DFT results

With rev-vdW-DF2, we obtain for Pb5C3Ge2 in P3m1 (at 4.5 GPa) an atomic volume of 23 Å^3/atom.
Calculations on NaLiSi2 in Imm2 (at 6 GPa) with PBE yield an atomic volume of 20 Å^3/atom.
Calculations on TiAl in P-6m2 (-3% biaxial strain in the (0001) plane, other dimensions held) with EAM (force field) (remark: without LO-TO splitting) yield a highest optical phonon frequency at Γ of 303 cm^-1.
With rVV10, we obtain for SnGeTe2 in Pmn2_1 (remark: without LO-TO splitting) a highest optical phonon frequency at Γ of 164 cm^-1.
Calculations on V4GaS8 in F-43m with PBEsol (remark: doubtful: the average over energy may be far from the value at the Fermi level itself, and can even change the other way) yield a DOS near EF (about ±0.4 eV) of 0.413 states/eV per atom and a spin polarisation near the Fermi level of -25.51 %.
With PW91, we obtain for HgZn4S5 in R3m a computed min. direct gap of 0.923 eV.
With CHGNet 0.3.0 (machine-learned potential), we obtain for Ga3PAs2 in I-4m2 an atomic volume of 23 Å^3/atom.
Calculations on Au7Ag in Pmmm (uniaxially strained by -0.75% along [001]) with PBEsol yield a d_max from Ag to its first coordination shell of 2.904 angstrom.